Calculated properties

r2SCAN+D4 run on AgHF2 in P4/mmm finished: minimum splitting between the top two valence bands near the VBM = 0.00 eV, effective hole mass mh* along the direction of smallest mass = 1.86 m_0, hole effective mass in the heaviest direction = 26.34 m_0, energy separation to the next band at the valence band maximum = 0.23 eV
r2SCAN+D4 run on AgI in P63/mmc finished: minimum splitting between the top two valence bands near the VBM = 0.00 eV, effective hole mass mh* along the direction of smallest mass = 0.71 m_0, hole effective mass in the heaviest direction = 9.11 m_0, energy separation to the next band at the valence band maximum = 0.11 eV